## BaCaGeBi (Pmmm, #47), lattice parameters set to BaCaSnBi values
hybrid DFT (HSE06) results
mean density of states in a window of roughly ±0.2 eV centred on E_F: 0.410 states/eV per atom
Fermi-surface average of v_F: 8.770 10⁵ m/s

## Ga₂Al₂NAs₃ (Cm, #8)
DFT (r2SCAN) results
crystal density: 4.667 g/cm^3
avg. NN distance r_NN: 2.208 Å
lattice constant a: 12.58 Å
b-axis lattice constant: 3.767 Å
unit-cell edge length c: 6.602 Å
interaxial angle β in the conventional cell: 100.6 °

## Cu₄PdZr (F4̄3m, #216)
EAM (force field) results
B_0: 150 GPa

## Na2CN2 (C2/m)
DFT (r2SCAN) results
theoretical energy gap: 3.86 eV

## RbKI₂O₆ (Pm, #6)
HSE12s results
theoretical smallest valence-to-conduction band gap at the same k-point: 4.156 eV

## InBAl3Sb5 (Imm2)
r2SCAN+SOC results
ΔH_f: -0.02 eV per atom

## AuPt₂Hf (P4/mmm, #123), lattice parameters set to HfPt₂Ni values
DFT (r2SCAN) results
in-plane ρλ product: 16.45 10⁻¹⁶ Ω m²
ρ × λ parallel to the c axis: 8.071 10⁻¹⁶ Ω m²

## CuRuTi₄ (P4/mmm, #123), lattice parameters set to Ti₄RuAg values
hybrid DFT (HSE06) results
mean density of states in a window of roughly ±0.2 eV centred on E_F: 0.482 states/eV per atom